Simulation summary

tetragonal La3Au2Zn (P4/mmm) by hybrid DFT (HSE06) => density of states within about 0.4 eV of the Fermi level 0.670 states/eV per atom, highest zone-centre vibration of the computed cell 139.9 cm⁻¹
orthorhombic Hf2SnVO8 (Cmm2) by DFT-PBEsol => calculated band gap 0.0 eV
trigonal TiMoS3Te (P3m1), at 4 GPa by r2SCAN+D3(BJ)+SOC => net moment 0.1 μB/atom
trigonal HfCr2SiC4 (P3m1) by DFT-PBEsol => volume 11 Å³/atom